Compound & Space group & Case & Theory & Result \\
\hline
Ga1 Na3 P4 Sr3 & P6$_{3}$mc, hexagonal & at 600 K & r2SCAN+rVV10 & lattice thermal conductivity 0.87 W/(m·K); lattice thermal conductivity κ$_{l}$ in the absence of isotopic disorder 0.87 W/(m·K); κ$_{L}$ at 100 nm grain size 0.75 W/(m·K); lattice thermal diffusivity 0.54 mm²/s; C$_{V}$ 1.62 MJ/(m³ K); heat-capacity-weighted anharmonic linewidth (% of frequency) 7.3 \\
Ge1 I2 La2 & R$\bar{3}$m, rhombohedral & at 300 K & r2SCAN+rVV10 & lattice thermal conductivity 3.4 W/(m·K); lattice thermal conductivity κ$_{l}$ in the absence of isotopic disorder 3.4 W/(m·K); κ$_{L}$ at 100 nm grain size 2.3 W/(m·K); lattice thermal diffusivity 3.1 mm²/s; C$_{V}$ 1.08 MJ/(m³ K); heat-capacity-weighted anharmonic linewidth (% of frequency) 1.1 \\
Cu1 Sc1 Se3 Sr1 & Cmcm, orthorhombic & at 300 K & r2SCAN meta-GGA & a-axis lattice thermal conductivity 3.2 W/(m·K); κ$_{L}$ along b 1.4 W/(m·K); lattice thermal conductivity along the c axis 1.6 W/(m·K) \\
monoclinic NiP$_{2}$ & C2/c, monoclinic & at 600 K & r2SCAN meta-GGA & a-axis lattice thermal conductivity 15 W/(m·K); κ$_{L}$ along b 22 W/(m·K); lattice thermal conductivity along the c axis 26 W/(m·K) \\
Cr1 Mg2 S8 Sc3 & R$\bar{3}$m, rhombohedral & at 300 K & r2SCAN meta-GGA & lattice thermal conductivity 12 W/(m·K); lattice thermal conductivity κ$_{l}$ in the absence of isotopic disorder 12 W/(m·K); κ$_{L}$ at 100 nm grain size 5.4 W/(m·K); lattice thermal diffusivity 6.6 mm²/s; C$_{V}$ 1.76 MJ/(m³ K); heat-capacity-weighted anharmonic linewidth (% of frequency) 0.99 \\
As1 O1 Y1 Zn1 & P4/nmm, tetragonal & at 600 K & r2SCAN meta-GGA & a-axis lattice thermal conductivity 3.3 W/(m·K); κ$_{L}$ along b 3.3 W/(m·K); lattice thermal conductivity along the c axis 1.4 W/(m·K) \\
Bi1 In2 S4 & P4/nnc, tetragonal & at 600 K & r2SCAN+rVV10 & a-axis lattice thermal conductivity 0.95 W/(m·K); κ$_{L}$ along b 0.95 W/(m·K); lattice thermal conductivity along the c axis 1.5 W/(m·K) \\
As2 Rb2 Si1 & Ibam, orthorhombic & at 300 K & r2SCAN+rVV10 & lattice thermal conductivity 1.5 W/(m·K); lattice thermal conductivity κ$_{l}$ in the absence of isotopic disorder 1.5 W/(m·K); κ$_{L}$ at 100 nm grain size 1.2 W/(m·K); lattice thermal diffusivity 1.2 mm²/s; C$_{V}$ 1.23 MJ/(m³ K); heat-capacity-weighted anharmonic linewidth (% of frequency) 2.6 \\
Ba2As2O5 & P21/c & at 300 K & r2SCAN meta-GGA & lattice thermal conductivity 1.3 W/(m·K); lattice thermal conductivity κ$_{l}$ in the absence of isotopic disorder 1.3 W/(m·K); κ$_{L}$ at 100 nm grain size 1.1 W/(m·K); lattice thermal diffusivity 0.69 mm²/s; C$_{V}$ 1.94 MJ/(m³ K); heat-capacity-weighted anharmonic linewidth (% of frequency) 6.5 \\
Bi1 Co3 Mg1 O8 & R$\bar{3}$m, rhombohedral & at 600 K & r2SCAN+U & lattice thermal conductivity 9.9 W/(m·K); lattice thermal conductivity κ$_{l}$ in the absence of isotopic disorder 9.9 W/(m·K); κ$_{L}$ at 100 nm grain size 6.9 W/(m·K); lattice thermal diffusivity 2.9 mm²/s; C$_{V}$ 3.36 MJ/(m³ K); heat-capacity-weighted anharmonic linewidth (% of frequency) 1.6 \\
SrCaN2 & C2/m & at 300 K & r2SCAN meta-GGA & a-axis lattice thermal conductivity 3.8 W/(m·K); κ$_{L}$ along b 6.9 W/(m·K); lattice thermal conductivity along the c axis 4.7 W/(m·K) \\
N3 Sr2 V1 & C2/c, monoclinic & at 600 K & r2SCAN meta-GGA & lattice thermal conductivity 1.2 W/(m·K); lattice thermal conductivity κ$_{l}$ in the absence of isotopic disorder 1.2 W/(m·K); κ$_{L}$ at 100 nm grain size 1.1 W/(m·K); lattice thermal diffusivity 0.49 mm²/s; C$_{V}$ 2.39 MJ/(m³ K); heat-capacity-weighted anharmonic linewidth (% of frequency) 7.4 \\